* atomic Cl adsorbed on bare WC(0001), ending in W, coverage 1.14 per nm²: r2SCAN+rVV10 deformation energy of the surface 0.13 eV, interaction energy of the deformed adsorbate and surface -4.94 eV, nonlocal dispersion term of the adsorption energy -0.21 eV, zero-point energy change on adsorption 0.04 eV, highest harmonic wavenumber of the adsorbate 301 cm-1
* amorphous InGaZnO4 (cooled at 3 K/ps), O atom (bonded to 2 In and 1 Zn; 3.74 Å from the defect) at an O vacancy holding two H (charge 0; as two H on metals; the missing O was bonded to 2 In and 1 Ga; nearest metals Ga at 1.9 Å, In at 2.0 Å, In at 2.5 Å, Zn at 3.1 Å and Ga at 3.4 Å): HSE06 on r2SCAN geometries (remark: such values missed their lab check; a learned potential made the glass) quadrupole coupling C_Q of ¹⁷O 4.89 MHz
* amorphous multicomponent oxide with In, Ga and Zn cations in a mole ratio of 2:1:2, In atom (neighbours O at 2.00, 2.05, 2.08 and 2.10 Å; nearest metal Ga at 3.39 Å; 3.41 Å from the defect) at interstitial H (charge 0; as H on metal; nearest metals Zn at 1.7 Å, Ga at 3.0 Å, Zn at 3.4 Å, In at 3.4 Å and In at 3.5 Å): LAK on r2SCAN geometries (remark: a learned potential made the glass; the structure isn't a minimum in HSE06; the isotropic part lacks core polarization; this form is never the stable one in HSE06) isotropic ¹¹⁵In hyperfine coupling -29.4 MHz, principal ¹¹⁵In hyperfine value (smallest in size) -28.4 MHz, principal ¹¹⁵In hyperfine value (middle in size) -29.3 MHz, principal ¹¹⁵In hyperfine value (largest in size) -30.7 MHz
* gaseous Ge(OH)⁻, triplet, anion of: hydroxogermanium: ωB97X-D3(BJ) harmonic wavenumber (mode 1 of 3 in ascending order) 531 cm-1, harmonic wavenumber (mode 2 of 3 in ascending order) 773 cm-1, harmonic wavenumber (mode 3 of 3 in ascending order) 3893 cm-1
* 4H-silicon carbide, Ta_C defect, Wyckoff 2a site with 4 Si neighbours, mean distance 1.89 Å, chemical potentials set to the elemental phases: HSE06 (remark: a hybrid suits this metal reservoir poorly; not checked against measurements) formation energy with Fermi level at valence band top (charge -1) 12.27 eV
* Nb(CH₃NCH₂)(a) → Nb(a) + CH₃NCH₂(a) on the NbSi₂(101̄2) surface terminated by Si: RPBE//rev-vdW-DF2 (remark: the surface itself rearranges) activation barrier from the adsorbed reactant 1.71 eV
* sinoite (disilicon dinitride oxide), Ni_Si defect, ground-state configuration in each charge state: HSE06 (remark: the spin is unsure; the supercell may bias an open shell's anisotropy; not checked against measurements) change in formation energy at a hydrostatic volume change of -1.5% (charge 0) 87 meV, change in formation energy at a hydrostatic volume change of +1.5% (charge 0) -100 meV, change in formation energy at -2% biaxial strain in the (001) plane (charge 0) 172 meV, change in formation energy at +2% biaxial strain in the (001) plane (charge 0) -289 meV, change in formation energy at -1% strain under uniaxial stress along [100] (charge 0) 58 meV, change in formation energy at +1% strain under uniaxial stress along [100] (charge 0) -68 meV
* Ti-substituted Pbca Hf₀.₅Zr₀.₅O₂ (antipolar orthorhombic), Ti/(all cations) = 12.5%, relaxed lattice parameters and positions (zero stress), one Hf₁₄Zr₁₄Ti₄O₆₄ SQS, no configurational averaging: r2SCAN+rVV10 volume per cation site 32.57 Å³
* aqueous cleavage of the Si-O bond of Si(OH)3-OPO(OH)2 (a cluster model of phosphosilicate glass) by F⁻, associative attack at 1 molar etchant, with 3 more water molecules included explicitly: ωB97M-V/SMD//B3LYP-D4 (remark: this method missed its lab check) Gibbs energy of the reactant complex relative to the separated reactants (25 °C) -30.7 kJ/mol, Gibbs energy of the first transition state relative to the separated reactants (Si-F forms and H transfer, 25 °C) -2.2 kJ/mol, Gibbs energy of the intermediate relative to the separated reactants (adduct, 25 °C) -37.2 kJ/mol, Gibbs energy of the second transition state relative to the separated reactants (Si-O breaks, 25 °C) -29.7 kJ/mol, Gibbs energy of the product complex relative to the separated reactants (25 °C) -44.4 kJ/mol
* H-free a-SiO_xC_y with 9 at.% C (cell composition Si₄₂C₁₀O₆₄), reaction Si-O + H2O → Si-OH + H-O of one molecule with one Si-O bond, reactant geometry with the molecule by one typical bond, r(Si–O) = 1.61 Å, θ(Si–O–Si) = 129°, CN(attacked Si) = 4 O, CN(leaving O) = 2 Si: r2SCAN+rVV10 (remark: the glass is a bond-switching model) distance from the attacked Si to the leaving O 1.62 Å, distance from the attacked Si to the molecule's O 6.51 Å, distance from the molecule's O to the transferred H 0.97 Å, distance from the leaving O to the transferred H 5.75 Å
* amorphous SiO₂ with 1.4 free OH groups per nm², one impact of a neutral 25 eV Ar atom, incident along the normal, aimed at a point 0.1 Å from the highest Si atom, on a line that passes 1.28 Å from O at the top and 1.96 Å from H 0.1 Å above the top, slab at 0 K, at the moment of the greatest force on the projectile: PBEsol on r2SCAN geometries (remark: not checked against measurements; one trajectory, not a mean; a learned potential made the glass) potential energy (relative to the slab at rest and the projectile far away) 11.43 eV
* amorphous InGaO_x (In/Ga = 1/1), O atom (bonded to 3 In and 1 Ga; 3.94 Å from the defect) at an O vacancy (charge +2; the missing O was bonded to 2 In and 1 Ga; nearest metals In at 2.1 Å, In at 2.7 Å, Ga at 3.0 Å, Ga at 3.1 Å and Ga at 3.2 Å): r²SCAN (remark: such values missed their lab check; a learned potential made the glass; includes a lasting rearrangement of the glass) quadrupole coupling C_Q of ¹⁷O 1.66 MHz, field-gradient asymmetry η 0.23